Computed values

ordered HfS₁.₅Se₀.₅ (P3m1, #156), point defect As(S) (site 1 of 6), x_As = 16.7% by r²SCAN+D3(BJ) → unit cell dimension a 3.632 Å, c-axis lattice parameter 24.28 Å, average distance from the impurity site to the 3 nearest atoms 2.787 Å, ΔV/V (per-atom volumes) 0.245 %
Sr₄LiB₃N₆ (Im3̄m, #229) by HSE → calculated width of the largest electronic gap close to E_F 3.216 eV, calculated occupied-unoccupied gap 3.216 eV
Pb2RuBiO6 (P21/c), (001) surface, 8.3 Å film by r²SCAN (remark: not the ground state) → surface energy σ 0.44 J/m^2
TaSe₂ (Cmce, #64), freestanding sheet, 2 ML by TM → DOS within ~0.2 eV of E_F 0.828 states/eV per atom
Ag₃Hf (P4/nmm, #129), (100) facet, film 9.6 angstroms in thickness by r²SCAN → surface energy σ 1.45 J/m^2
SnS₂ (R3̄m, #166), point defect Cr(Sn) (site 1 of 2), 1 out of 12 by LDA+U (remark: doubtful: the moment doesn't fit the electron count, so bands are partly filled on this k-mesh) → M_tot per cell 2.366 μB, maximum local spin moment 3.128 μB
ordered Mg₀.₆Zn₀.₄ (C2/m, #12), point defect Cu(Zn), 1 out of 12 by r²SCAN+SOC → DOS within ~0.4 eV of E_F 0.286 states/eV per atom
Au₄Cd₃MgBa₃ (Cm, #8) by r²SCAN → DOS within ~0.4 eV of E_F 0.503 states/eV per atom, energy relative to the composition-weighted average of Ba₃Mg₄Au₄ and Ba₃Cd₄Au₄ in their Immm forms -6.001 meV/atom
SrBaGeO₄ (P2₁/m, #11), point defect La(Ba), x_La = 25% by MS-PBEl (remark: doubtful: the cells may differ in a second way, such as a distortion that only some of them made, so their differences needn't come from the stated change) → calculated width of the largest electronic gap close to E_F 4.081 eV
PbInBa₂P (P2₁/m, #11), (010) facet, film 4.7 angstroms in thickness by HSE → calculated minimum direct energy gap 0.658 eV
Ru₆ZrHf₅ (Cmmm, #65), (010) facet, film 13.6 angstroms in thickness by GGA-PBEsol → electron work function 4.35 eV
Zn₂AgCa₂P₃ (P6₃/mmc, #194), point defect P(Zn)⁰, 48-atom host supercell by r²SCAN+rVV10 → calculated occupied-unoccupied gap 0.000 eV
Al₂SrH₂ (P3̄m1, #164), (112̄0) facet, film 13.5 angstroms in thickness by vdW-DF2 → DOS within ~0.2 eV of E_F 0.290 states/eV per atom
Pd6SnTe2 (I4mm), (100) surface, 8.0 Å film by HSE12s → DOS within ~0.2 eV of E_F 0.451 states/eV per atom
Ni₁₄MoV (Imm2, #44) by SevenNet-l3i5 (machine-learned potential) → Hill-averaged shear modulus G_H 67.41 GPa, VRH-averaged elastic modulus E 183.5 GPa, highest Γ-point phonon frequency of the simulation cell 294.2 cm^-1, energy relative to the composition-weighted average of VNi₇ and MoNi₇ in their P6̄m2 forms 0.952 meV/atom, ν_H 0.361, v_L (polycrystal) 5.839 km s⁻¹
Zr6Ru5Pd (Immm) by vdW-DF3-opt2 (remark: doubtful: it includes the strain energy of another functional's geometry) → enthalpy of formation -0.64 eV per atom
ordered MnClBr₀.₅I₀.₅ (Cm, #8), point defect Br(I)⁰, 24-atom host supercell by LDA → M_tot per cell 0.000 μB, maximum local spin moment 4.268 μB
TiNi5 (Cmmm), (010) surface, 15.8 Å film by r²SCAN → surface energy σ 2.34 J/m^2
InCuS₂ (Pna2₁, #33), (010) facet, film 7.7 angstroms in thickness by LDA → E_vac − E_CBM 4.38 eV; vs experiment: InCuS2 (chalcopyrite, I-42d): electron affinity = 4.04 eV
SrSeO₄ (I4₁/a, #88), (001) facet, film 9.1 angstroms in thickness by LDA → E_vac − E_CBM 3.70 eV
SnAs (P6₃/mmc, #194), (101̄0) facet, film 10.3 angstroms in thickness by HISS → electron work function 5.02 eV
SnBiSe3 (P21/m), (010) surface, 8.1 Å film by GGA-PBEsol → surface energy σ 0.33 J/m^2
Al₂GaCa₂ (C2/m, #12), (010) facet, film 6.7 angstroms in thickness by r²SCAN → average nearest-neighbor distance ⟨d_NN⟩ 2.831 Å, height difference between the highest and lowest nuclei in the film 4.683 Å, minimum interatomic distance 2.607 Å
RhLaMgSi₂ (I4̄m2, #119) by PET-OMat-S (machine-learned potential) → Hill-averaged shear modulus G_H 55.54 GPa, VRH-averaged elastic modulus E 141.1 GPa, elastic modulus C11 145.4 GPa, elastic modulus C12 84.31 GPa, elastic modulus C13 71.25 GPa, elastic modulus C33 177.6 GPa